DFT results

CH3N(C)CH2CH2N(C)CH3* dissociation to CH3N(C)CH2CH2N(C)CH2* + H* on the CoAl(110) surface exposing both Al and Co; rev-vdW-DF2 (remark: this method missed its lab check); energy barrier for the surface reaction from the adsorbed initial state 1.29 eV
CH3NCH(a) → CH3NC(a) + H(a) step on the C49-TiSi2(021) slab terminated by Si (bulk cell with a < c < b); optB88-vdW//rev-vdW-DF2 (remark: the same calculation in rev-vdW-DF2 missed its lab check); energy barrier for the surface reaction from the adsorbed initial state 0.77 eV
NH2* → NH* + H* step on an Rh(111) surface pre-dosed with 7.9 NH per nm², cell cross-section 1.01 nm^2; RPBE//rev-vdW-DF2 (remark: the layer rearranges into a higher form than its reference, and a lower one may exist; the barrier may be too high, as the path starts above the reactants' lowest state); energy barrier for the surface reaction from the adsorbed initial state 1.58 eV
the reaction Al(C2H5)Br2* → Al(C2H5)Br* + Br* on Al/Sc-terminated Al3Sc(111); RPBE//rev-vdW-DF2; energy barrier for the surface reaction from the adsorbed initial state 0.10 eV; saddle-point energy with respect to the gaseous reactant -0.80 eV
Cl atom transfer from adsorbed SiCl2OCH3 to the Si-terminated NbSi2(10-12) surface, leaving SiClOCH3*; optB88-vdW//rev-vdW-DF2 (remark: the same calculation in rev-vdW-DF2 missed its lab check; the surface itself rearranges); energy barrier for the surface reaction from the adsorbed initial state 0.39 eV
the reaction IrCl(CO)* → IrCl* + CO* on Si-terminated IrSi(011) (axes b < a < c); rev-vdW-DF2 (remark: this method missed its lab check); energy barrier for the surface reaction from the adsorbed initial state 1.10 eV
formation of CH* and adsorbed atomic carbon from CHC* on Al-terminated gamma-TiAl(110); optB88-vdW//rev-vdW-DF2 (remark: the same calculation in rev-vdW-DF2 missed its lab check); energy barrier for the surface reaction from the adsorbed initial state 0.86 eV
elementary step RuOF4* + * → RuF4* + O* on Ru(0001); r²SCAN+rVV10//rev-vdW-DF2 (remark: the same calculation in rev-vdW-DF2 missed its lab check; the saddle has no imaginary mode on a rigid slab); energy barrier for the surface reaction from the adsorbed initial state 0.02 eV; saddle-point energy with respect to the gaseous reactant -5.38 eV
W(CO)5* → W(CO)4* + CO* on W(110); optB88-vdW//rev-vdW-DF2 (remark: the same calculation in rev-vdW-DF2 missed its lab check); energy barrier for the surface reaction from the adsorbed initial state 0.17 eV
reaction Al(N(CH3)3)* → Al* + N(CH3)3* on Al/Ir-terminated IrAl(110); rev-vdW-DF2 (remark: this method missed its lab check); energy barrier for the surface reaction from the adsorbed initial state 1.15 eV
the reaction Mo(NH2)Br2* → Mo(NH)Br2* + H* on Mo/N-terminated β-Mo2N(001); r²SCAN+rVV10//rev-vdW-DF2 (remark: the same calculation in rev-vdW-DF2 missed its lab check); energy barrier for the surface reaction from the adsorbed initial state 1.61 eV
the reaction CH3NH* → CH2NH* + H* on Si-terminated Mo5Si3(110); rev-vdW-DF2 (remark: this method missed its lab check); energy barrier for the surface reaction from the adsorbed initial state 1.77 eV